Calculated properties

compound & symmetry & case & functional & polaron stabilization energy [eV] & trap level above the valence band edge [eV] & lattice deformation energy [eV] & hopping barrier [eV] \\
\hline
F8Ge3 & No. 14 & self-trapped hole (STH) & r2SCAN+rVV10 & 1.51 & 3.51 & 2.00 & 0.57 \\